DFT results

PBEsol on rescaled r²SCAN geometries gives H trapped at a vacancy in Zr (P63/mmc) (remark: not checked against measurements) a log10 of the vacancy concentration per host atom required to trap 50% of the H at 100 °C of -3.1, a log10 of the vacancy concentration per host atom required to trap 50% of the H at 400 °C of -1.9 and a log10 of the vacancy concentration per host atom required to trap 50% of the H at 800 °C of -1.3.
DFT (r2SCAN) predicts that H trapped at a vacancy of Pt in PtAl2 (Fm-3m) (remark: not checked against measurements) has a log10 of the vacancy concentration per host atom required to trap 50% of the H at 100 °C of -9.4, a log10 of the vacancy concentration per host atom required to trap 50% of the H at 400 °C of -5.4 and a log10 of the vacancy concentration per host atom required to trap 50% of the H at 800 °C of -3.6.
PBEsol on rescaled r²SCAN geometries predicts that H trapped at a vacancy of Ti in Si2 Ti1 (Cmcm) (remark: not checked against measurements) has a log10 of the vacancy concentration per host atom required to trap 50% of the H at 100 °C of -5.6, a log10 of the vacancy concentration per host atom required to trap 50% of the H at 400 °C of -3.1 and a log10 of the vacancy concentration per host atom required to trap 50% of the H at 800 °C of -1.9.
RPBE on rescaled r²SCAN geometries gives H trapped at a vacancy of C in C1 Zr1 (Fm-3m) (remark: not checked against measurements) a log10 of the vacancy concentration per host atom required to trap 50% of the H at 100 °C of -23.0, a log10 of the vacancy concentration per host atom required to trap 50% of the H at 400 °C of -12.7 and a log10 of the vacancy concentration per host atom required to trap 50% of the H at 800 °C of -8.0.
r²SCAN+rVV10 on rescaled r²SCAN geometries predicts that H trapped at a vacancy in W (Im-3m) (remark: not checked against measurements; it has a very soft mode at the vacancy, so its vibrations are rough) has a log10 of the vacancy concentration per host atom required to trap 50% of the H at 100 °C of -20.0, a log10 of the vacancy concentration per host atom required to trap 50% of the H at 400 °C of -11.5 and a log10 of the vacancy concentration per host atom required to trap 50% of the H at 800 °C of -7.7.
RPBE on rescaled r²SCAN geometries gives H trapped at a vacancy of C in WC (P-6m2) (remark: not checked against measurements) a log10 of the vacancy concentration per host atom required to trap 50% of the H at 100 °C of -6.6, a log10 of the vacancy concentration per host atom required to trap 50% of the H at 400 °C of -4.0 and a log10 of the vacancy concentration per host atom required to trap 50% of the H at 800 °C of -2.9.
RPBE on rescaled r²SCAN geometries gives H trapped at a vacancy of Al in Al3 Ti1 (I4/mmm) (lowest in energy of the symmetry-distinct Al sites) (remark: not checked against measurements) a log10 of the vacancy concentration per host atom required to trap 50% of the H at 100 °C of -8.1, a log10 of the vacancy concentration per host atom required to trap 50% of the H at 400 °C of -5.0 and a log10 of the vacancy concentration per host atom required to trap 50% of the H at 800 °C of -3.6.
RPBE on rescaled r²SCAN geometries gives H trapped at a vacancy of N in Mo1 N1 (Pnma) (remark: not checked against measurements) a log10 of the vacancy concentration per host atom required to trap 50% of the H at 100 °C of -31.8, a log10 of the vacancy concentration per host atom required to trap 50% of the H at 400 °C of -17.8 and a log10 of the vacancy concentration per host atom required to trap 50% of the H at 800 °C of -11.4.
PBEsol on rescaled r²SCAN geometries gives H trapped at a vacancy of P in Mo1 P1 (P-6m2) (remark: not checked against measurements) a log10 of the vacancy concentration per host atom required to trap 50% of the H at 100 °C of -13.3, a log10 of the vacancy concentration per host atom required to trap 50% of the H at 400 °C of -7.8 and a log10 of the vacancy concentration per host atom required to trap 50% of the H at 800 °C of -5.3.
RPBE on rescaled r²SCAN geometries predicts that H trapped at a vacancy of C in Al1 C1 Ta2 (P63/mmc) (remark: not checked against measurements) has a log10 of the vacancy concentration per host atom required to trap 50% of the H at 100 °C of -12.7, a log10 of the vacancy concentration per host atom required to trap 50% of the H at 400 °C of -7.2 and a log10 of the vacancy concentration per host atom required to trap 50% of the H at 800 °C of -4.6.
DFT (r2SCAN) gives H trapped at a vacancy of Ti in N1 Ti2 (P42/mnm) (remark: not checked against measurements) a log10 of the vacancy concentration per host atom required to trap 50% of the H at 100 °C of -5.9, a log10 of the vacancy concentration per host atom required to trap 50% of the H at 400 °C of -3.5 and a log10 of the vacancy concentration per host atom required to trap 50% of the H at 800 °C of -2.4.
RPBE on rescaled r²SCAN geometries predicts that H trapped at a vacancy of Al in Al1 N2 Ti1 (I41/amd) (remark: not checked against measurements; the lone vacancy reconstructs, with one Ti atom moved from its own site to a site of Al) has a log10 of the vacancy concentration per host atom required to trap 50% of the H at 100 °C of -27.6, a log10 of the vacancy concentration per host atom required to trap 50% of the H at 400 °C of -15.3 and a log10 of the vacancy concentration per host atom required to trap 50% of the H at 800 °C of -9.6.
PBEsol on rescaled r²SCAN geometries gives H trapped at a vacancy of Si in Si1 Ti1 (Pnma) (remark: not checked against measurements) a log10 of the vacancy concentration per host atom required to trap 50% of the H at 100 °C of -14.2, a log10 of the vacancy concentration per host atom required to trap 50% of the H at 400 °C of -8.0 and a log10 of the vacancy concentration per host atom required to trap 50% of the H at 800 °C of -5.2.
DFT (r2SCAN) predicts that H trapped at a vacancy in Ru (P63/mmc) (remark: not checked against measurements) has a log10 of the vacancy concentration per host atom required to trap 50% of the H at 100 °C of -7.1, a log10 of the vacancy concentration per host atom required to trap 50% of the H at 400 °C of -4.1 and a log10 of the vacancy concentration per host atom required to trap 50% of the H at 800 °C of -2.7.
DFT (r2SCAN) predicts that H trapped at a vacancy of Al in Al3 Nb1 (I4/mmm) (lowest in energy of the symmetry-distinct Al sites) (remark: not checked against measurements; it has a very soft mode at the vacancy, so its vibrations are rough) has a log10 of the vacancy concentration per host atom required to trap 50% of the H at 100 °C of -13.2, a log10 of the vacancy concentration per host atom required to trap 50% of the H at 400 °C of -7.8 and a log10 of the vacancy concentration per host atom required to trap 50% of the H at 800 °C of -5.4.
RPBE on rescaled r²SCAN geometries gives H trapped at a vacancy of C in C1 Ta1 (Fm-3m) (remark: not checked against measurements) a log10 of the vacancy concentration per host atom required to trap 50% of the H at 100 °C of -28.7, a log10 of the vacancy concentration per host atom required to trap 50% of the H at 400 °C of -16.0 and a log10 of the vacancy concentration per host atom required to trap 50% of the H at 800 °C of -10.1.